DFT results

| Formula | Space group | Case | Theory | Remark | Result | experiment |
|---|---|---|---|---|---|---|
| CaMnFeAs$_2$ | I$\bar{4}$m2 | - | DFT (PBEsol) | doubtful | cell parameter along the c axis 11.58 angstrom | - |
| GeSi$_5$C$_6$ | P3m1 | neutral germanium-on-silicon antisite defect (site 4 of 5), 48-atom simulation cell | DFT (PBEsol) | - | calculated width of the largest electronic gap close to E$_F$ 1.577 eV; calculated gap between the highest occupied and lowest unoccupied levels 1.577 eV | - |
| β-AlF$_3$ | - | - | DFT-LDA | - | calculated width of the largest electronic gap close to E$_F$ 7.178 eV; calculated gap between the highest occupied and lowest unoccupied levels 7.178 eV | AlF3 (R-3c): band gap = 11.0 eV (approximate value) |
| GeSiN$_2$O | P2$_1$ | sulfur on the nitrogen site (next to 2 Ge and 1 Si), S doping level: 8.33% | DFT-LDA | - | total magnetization of the cell 1 Bohr magnetons; largest local spin magnetic moment μ$_{spin}$ 0.291 Bohr magnetons | - |
| Zr$_2$N (100) surface | P4$_2$/mnm | 8.1 Å thick film | DFT-LDA | doubtful: it includes the strain energy of another functional's geometry | surface energy σ 2.84 J/m² | - |
| MnBiSbTe4 | R3m | sheet, 2 layers | PBE+D3(BJ) | - | EA 4.06 eV | - |
| PdPt$_2$SeS$_5$ | - | free-standing 2D crystal | hybrid DFT (HSE06) | doubtful | EA 4.74 eV | - |
| CdIrO$_3$ | Cmcm | - | MACE-MPA-0 (machine-learned potential) | - | Hill-averaged shear modulus G$_H$ 39.88 GPa; VRH Young's modulus 109.4 GPa; polycrystalline Poisson's ratio ν (Hill average) 0.371; v$_L$ (polycrystal) 4.417 km s⁻¹; speed of sound (shear waves, polycrystal) 1.999 km s⁻¹; Debye temperature from elastic constants 295.3 K | - |
| HfCu | Pm-3m | (110) surface, 11.3 Å film | PET-MAD-S 1.6 (machine-learned potential) | - | surface energy σ 1.87 J/m² | - |
| HfTiNi$_2$Sn$_2$ | Pmn2$_1$ | arsenic on the tin site (next to 4 Hf, 4 Ni and 2 Ti), sublattice concentration 1/8 | DFT (PBE) | - | substitution energy -0.17 eV | - |
| TiSiC2 | R3m | neutral Ti interstitial, 28-atom cell | DFT (r2SCAN) | doubtful: the moment doesn't fit the electron count, so bands are partly filled on this k-mesh | total magnetization of the cell 1.506 Bohr magnetons; largest local spin magnetic moment μ$_{spin}$ 0.269 Bohr magnetons | - |
| GaAs | P3m1 | manganese on the gallium site, sublattice concentration 1/18 | DFT (PBE) | - | length of lattice vector a 4.059 angstrom; cell parameter along the c axis 6.705 angstrom; average distance from the dopant site to its 4 nearest neighbors 2.464 angstrom; per-atom volume change ΔV/V$_0$ -0.176 % | - |
| CuTlSe$_2$ (110) surface | I$\bar{4}$2d | 4.1 Å thick film | DFT (PBEsol) | - | valence band maximum below the vacuum level 4.88 eV | - |
| Au | Im$\bar{3}$m | hafnium at a substitutional site, sublattice concentration 1/32 | DFT (PBE) | - | electronic DOS in a window of about ±0.4 eV centered on the Fermi energy 0.250 states/eV per atom | - |
| MoAl$_5$ | R$\bar{3}$c | chromium on the molybdenum site, sublattice concentration 1/8 | DFT (PBE) | - | substitution energy 0.89 eV | - |
| CdCl$_2$ | - | free-standing 2D crystal | rev-vdW-DF2 | - | calculated width of the largest electronic gap close to E$_F$ 3.866 eV; calculated gap between the highest occupied and lowest unoccupied levels 3.866 eV | - |
| CaZrCo4Si4 | C2/m | (010) surface, 7.6 Å film | DFT (r2SCAN) | doubtful: it includes the strain energy of another functional's geometry | surface energy σ 2.32 J/m² | - |
| Li$_2$GeO$_3$ (100) surface | Cmc2$_1$ | 4.8 Å thick film | LAK | - | EA 1.93 eV | - |
| TiVO4 | I-4m2 | - | DFT (PBE) | - | average volume per atom 11.3 A^3/atom | - |
| orthorhombic NiGe (100) surface | Pnma | 10.8 Å thick film | DFT (PBEsol) | - | electronic DOS in a window of about ±0.2 eV centered on the Fermi energy 0.461 states/eV per atom | - |
| MgZnSSe (11$\bar{2}$0) surface | P3m1 | 10.0 Å thick film | DFT (PBEsol) | - | calculated band gap 2.46 eV | - |
| Mg$_2$Zn$_3$S$_5$ | Cm | neutral magnesium-on-zinc antisite defect (site 3 of 3), 30-atom simulation cell | HSE06@PBE | - | calculated width of the largest electronic gap close to E$_F$ 3.727 eV; calculated gap between the highest occupied and lowest unoccupied levels 3.727 eV | - |
| 6H-ZnS (10$\bar{1}$0) surface | - | 7.8 Å thick film | DFT-LDA | - | EA 4.28 eV | ZnS (cubic, F-43m): electron affinity = 3.9 eV (298 K) |
| PdAu$_4$ | C2/m | - | EAM (force field) | - | K$_0$ 172 GPa | - |